Computed values

Compound, Space group, Method, Result
Hf4CoCu, P4/mmm, r²SCAN + spin-orbit coupling, orbital magnetic moment of copper with spins along c 0.000 μ_B; m_orb(Cu) for M ∥ a 0.002 μ_B
CoNiSi, Pnma, r²SCAN + spin-orbit coupling, orbital moment of Co with magnetisation in the [0 1 −0.05] direction 0.047 μ_B
TaCo5, Cmmm, r²SCAN + spin-orbit coupling, Ta orbital moment for magnetization along the b axis 0.012 μ_B; orbital magnetic moment of tantalum with spins along c -0.011 μ_B
Ti5FeSb3, P63/mcm, r²SCAN + spin-orbit coupling, m_orb(Fe) for M ∥ a 0.043 μ_B